PBEsol gives HZO (HfZrO4) (P-4m2, No. 115) (at a pressure of 3 GPa) (remark: without LO-TO splitting) a top optical phonon of 664 cm-1.

LDA predicts that CdZn3S2Te2 (P-4m2, No. 115) has a volume of 24.4 Å³/atom.

PBE gives Na2TiWO6 (R3, No. 146) (remark: doubtful) a hole mass (harmonic mean over directions) of 2.643 m_e.

LDA predicts that SnSi2CGe2 (Imm2) (+0.8% uniaxial strain along [010]) has a longest distance from C to its first shell of neighbours of 1.878 Å and a mean transverse strain of -0.188 %.